First-principles data

1. clean C54 TiSi2(001) surface, Si atom (bonded to 2 N and 2 C) of intact adsorbed SiMe2(NMe2)2, coverage 0.64 per nm²: r2SCAN on r2SCAN+rVV10 geometries (remark: the thin slab distorts; the surface is metastable, as it has a lower form; the hole is probably overscreened in this small cell) net Bader charge of the core-ionized silicon atom, core-hole charge included 2.36 e, increase in the adsorbate's Bader electron population with the core hole (an overestimate of the charge transfer) 0.33
2. 4H-SiC, complex of a P dopant on a Si site and N at an interstitial site, 4H polytype, charge 0, on the Si site with 4 C at 1.89 to 1.90 Å: r²SCAN q_Bader(Si) averaged over 2 atoms 3.2 Å from the defect center 2.77 e, q_Bader(C) averaged over 2 atoms 3.2 Å from the defect center -2.71 e, Bader charge on a single Si atom at 3.5 Å from the defect centre 2.74 e, Bader charge on a single Si atom at 3.6 Å from the defect centre 2.73 e, q_Bader(C) averaged over 2 atoms 4.5 Å from the defect center -2.76 e
3. hydroxylated monoclinic HfO2(-111) surface (2.3 terminal OH/nm², 2.3 bridging OH/nm²), Si atom (in Cl3Si; bonded to 3 Cl, and to 2 O of the surface) of the adsorbed product of the step O-H* + SiCl4 → O-SiCl3* + HCl, coverage 0.76 per nm²: r2SCAN on r2SCAN+rVV10 geometries (remark: the product may have lower forms) initial-state Bader charge of Si (no core hole) 3.00 e, net Bader charge of the core-ionized silicon atom, core-hole charge included 2.58 e, increase in the adsorbate's Bader electron population with the core hole (an overestimate of the charge transfer) 0.47
4. beta-Si3N4, complex of a B dopant on a Si site and a C dopant on a N site, charge 0, on the N site with 3 Si at 1.73 Å, atom: Si with 3 N at 1.72 to 1.74 Å and 1 C at 1.89 Å, 1.9 Å from the defect: r²SCAN ground-state partial charge on silicon from Bader analysis 3.00 e, shift in the QTAIM atomic charge of Si from its value in the defect-free crystal -0.08 e
5. TaC in Fm-3m, Si_i diffusion: r²SCAN Bader charge of Si in the lowest-energy configuration 2.58 e, magnetic moment of Si in the lowest-energy state 0.0 μ_B, ΔV_rel (ground state) 17.2 Å³, d_min(Si-C) in the lowest-energy configuration 1.85 Å, d_min(Si-Ta) in the lowest-energy configuration 2.35 Å
6. clean (010)-oriented NiSi surface (Pnma convention, b shorter than a and c), surface Si atom (bonded to 4 Ni, and to N of the adsorbate; 0.1 Å above the adsorbate-free surface's top heavy atom) beside adsorbed atomic N, coverage 0.89 per nm²: r2SCAN on r2SCAN+rVV10 geometries (remark: the thin slab distorts; the surface is metastable, as it has a lower form) initial-state Bader charge of Si (no core hole) 1.16 e, net Bader charge of the core-ionized silicon atom, core-hole charge included 0.53 e
7. bare MgO(100), Si atom (bonded to 3 H and N, and to O of the surface) of intact adsorbed trisilylamine, coverage 0.71 per nm²: r2SCAN on r2SCAN+rVV10 geometries (remark: at best metastable, as a reacted form is lower) initial-state Bader charge of Si (no core hole) 2.87 e, net Bader charge of the core-ionized silicon atom, core-hole charge included 2.30 e, increase in the adsorbate's Bader electron population with the core hole (an overestimate of the charge transfer) 0.30
8. fully F-covered Si(111) (one terminal F per top Si), surface Si atom (bonded to 3 Si, and to Cl of the adsorbate; 1.6 Å below the adsorbate-free surface's top heavy atom) beside reacted HfCl4 (split into Cl3FHf (with F from the slab, on F) and Cl (on Si)), coverage 0.87 per nm²: r2SCAN on r2SCAN+rVV10 geometries (remark: an idealized termination; other products may be lower) initial-state Bader charge of Si (no core hole) 0.60 e, net Bader charge of the core-ionized silicon atom, core-hole charge included -0.57 e